Calculated properties

## TiO2 (space group P6_222, hexagonal)
PBEsol results
density: 2.240 g cm⁻³
average nearest-neighbor distance: 1.810 Å
lattice parameter a: 5.715 Å
unit-cell edge length c: 6.279 Å
mean distance between the titanium site and the 4 closest atoms: 1.810 Å
measured: TiO2 (orthorhombic): density 4170 kg/m³, or 4.17 g/cm³ (293 K)

## BSb (space group F-43m, cubic)
PBE results
volume: 18.3 Å^3/atom

## CoSi (space group F-43m, cubic)
revPBE results
D(E) averaged from about 0.2 eV below to about 0.2 eV above E_F: 0.488 states/eV per atom
⟨v_F⟩: 5.839 10⁵ m/s

## B2 MgPd, +2% uniaxial strain along [001]
r2SCAN results
lowest optical phonon frequency at Γ (imaginary shown as negative): 245.3 cm⁻¹

## ReCrS4 (space group P-6m2, hexagonal)
rVV10 results
formation energy from the elements: -0.55 eV atom⁻¹

## NaIn (space group C2/m, monoclinic)
PBEsol results
D(E) averaged from about 0.2 eV below to about 0.2 eV above E_F: 0.448 states/eV per atom

## Li2NiZrO4 (space group C2/m, monoclinic), -2.4% uniaxial strain along [010]
LDA results
net spin moment: 0.25 μB/atom

## LiBaAs (space group P-6m2, hexagonal)
r2SCAN results
remark: doubtful
lowest optical phonon frequency at Γ (imaginary shown as negative): 84.02 cm⁻¹

## Pt5Ni3Ge2Si6 (space group Pm), +0.75% uniaxial strain along [100]
vdW-DF results
computed E_g: 0.00 eV

## CdHgSTe (space group P3m1, trigonal), -1.5% biaxial strain in the (0001) plane
PBEsol results
lattice parameter a: 4.308 Å
unit-cell edge length c: 7.259 Å
density: 6.727 g cm⁻³
average nearest-neighbor distance: 2.594 Å
shortest S–X distance (X in the first shell): 2.509 Å
maximum first-shell S–neighbour separation r_max: 2.605 Å

## EuRhTl (space group Pnma, orthorhombic)
PBE+U results
volume: 24.4 Å^3/atom

## HfZrTi2Se8 (space group Pmm2, orthorhombic), -1% biaxial strain in the (001) plane
PBEsol results
remark: doubtful: the average over energy may be far from the value at the Fermi level itself, and can even change the other way
D(E) averaged from about 0.4 eV below to about 0.4 eV above E_F: 0.350 states/eV per atom

## Pt3S2Se4 (space group C2/m, monoclinic), -1.6% biaxial strain in the (001) plane
PET-MAD-S 1.6+D3(BJ) (machine-learned potential) results
volume: 20.1 Å^3/atom

## MnP-type PdSi, +0.75% biaxial strain in the (001) plane
PBE results
D(E) averaged from about 0.2 eV below to about 0.2 eV above E_F: 0.249 states/eV per atom
strain-induced change in total energy: 1.112 meV per atom
average in-plane normal stress (+ tensile, − compressive): 1.541 GPa

## GaAl5As6 (space group Pmm2)
GW (G₀W₀@PBE) results
computed E_g: 1.93 eV

## As3Se2S (space group P-3m1, trigonal), at 5 GPa
PBEsol results
D(E) averaged from about 0.2 eV below to about 0.2 eV above E_F: 0.473 states/eV per atom